1. fluorinated hexagonal (wurtzite) ZnO(10-10) with a surface F density of 11.9 nm⁻², surface Zn atom (bonded to O and 2 F, and to F of the adsorbate; 1.2 Å below the adsorbate-free surface's top heavy atom) beside intact adsorbed MoF6, coverage 0.75 per nm²: r2SCAN ΔSCF on r2SCAN+rVV10 geometries (remark: its lab check passed, but had no case like this; the surface is metastable, as it has a lower form; partly dissociated, with a bond stretched by over 18%; at best metastable, as a reacted form is lower; a bond of the surface opens) Zn 2p3/2 binding energy shift relative to the substrate peak 0.44 eV, initial-state part of BE(Zn 2p3/2) − BE(substrate Zn 2p3/2) -0.42 eV, final-state (screening) contribution to the Zn 2p3/2 binding energy shift from the substrate line 0.86 eV